[r²SCAN] double perovskite Rb2NaInF6: ε_elec from r2SCAN = 2.09
[r²SCAN] sodium lanthanum titanium oxide (NaLaTi2O6) [No. 155]: ε_elec from r2SCAN = 5.87
[r²SCAN] wurtzite GaAs: ε_elec from r2SCAN = 11.09 [measured: GaAs (F-43m): electronic permittivity = 10.9 (300 K)]
[r²SCAN] GaSn3I5Cl4 [P-3]: ε_elec from r2SCAN = 4.99
[r²SCAN] strontium magnesium selenide (SrMg2Se3) [No. 164]: ε_elec from r2SCAN = 5.54
[r²SCAN] AgInSi2As4 [No. 82]: ε_elec from r2SCAN = 13.55
[r²SCAN] ordered Ge0.1Si0.9 [No. 160]: ε_elec from r2SCAN = 11.83
[r²SCAN] ordered Hg0.5Cd0.5BeSe2 [No. 82]: ε_elec from r2SCAN = 6.98
[r²SCAN] Zn2As2O7 [P21/c]: ε_elec from r2SCAN = 3.60
[r²SCAN] wurtzite-derived CdGeN2: ε_elec from r2SCAN = 6.12
[r²SCAN] Sn3MoTe3O2F16 [No. 5]: ε_elec from r2SCAN = 3.24
[r²SCAN] forsterite (Mg2SiO4) [Pnma]: ε_elec from r2SCAN = 2.73